{"compound": "Ag₃Cu₂", "space_group": "C2/m", "method": "DFT-r2SCAN", "mean separation ⟨d⟩ between silver and its 12 closest neighbors [Å]": 2.779}